Computed values

DFT-r2SCAN gives aluminum substituting for boron in hexagonal boron nitride (total spin moment of 0 μB in the 0 charge state and 1 μB in the -1 charge state) (remark: one charge is never the lowest (negative U); such values missed their lab check) an E_rel (q = 0, from the q = -1 geometry) of 1.86 eV.